{"formula": "HfSiO4 (hafnium silicate)", "sg": "I4_1/amd", "case": "antisite Si on the Hf sublattice complexed with a B-on-Si substitution, minimum-energy configuration at every charge state", "xc": "HSE", "remark": "not checked against measurements", "change in formation energy at a hydrostatic volume change of -1.5% (charge -1, Fermi level at the valence band top) [meV]": -334, "change in formation energy at a hydrostatic volume change of +1.5% (charge -1, Fermi level at the valence band top) [meV]": 278, "change in formation energy at -2% biaxial strain in the (001) plane (charge -1, Fermi level at the valence band top) [meV]": -980, "change in formation energy at +2% biaxial strain in the (001) plane (charge -1, Fermi level at the valence band top) [meV]": 616, "change in formation energy at -1% strain under uniaxial stress along [100] in the most favourable orientation (charge -1, Fermi level at the valence band top) [meV]": -260, "change in formation energy at +1% strain under uniaxial stress along [100] in the most favourable orientation (charge -1, Fermi level at the valence band top) [meV]": 101}
{"formula": "β-Ga2O3", "sg": "C2/m", "case": "Hf on Ga's site next to interstitial O, in its lowest form at each charge", "xc": "HSE", "remark": "not checked against measurements", "change in formation energy at a hydrostatic volume change of -1.5% (charge +1, Fermi level at the valence band top) [meV]": 256, "change in formation energy at a hydrostatic volume change of +1.5% (charge +1, Fermi level at the valence band top) [meV]": -246, "change in formation energy at -2% biaxial strain in the (001) plane (charge +1, Fermi level at the valence band top) [meV]": 446, "change in formation energy at +2% biaxial strain in the (001) plane (charge +1, Fermi level at the valence band top) [meV]": -308, "change in formation energy at -1% strain under uniaxial stress along [100] (charge +1, Fermi level at the valence band top) [meV]": 26, "change in formation energy at +1% strain under uniaxial stress along [100] (charge +1, Fermi level at the valence band top) [meV]": -21}